{"formula": "a-InGaO (In:Ga = 1:5)", "case": "Ga atom (bonded to 4 O at 1.80 to 1.90 Å), defect-free, quenched sample 8", "xc": "HSE06 on r²SCAN geometries", "remark": "such values missed their lab check; a learned potential made the glass", "⁷¹Ga quadrupole coupling constant (C_Q) [MHz]": 19.1}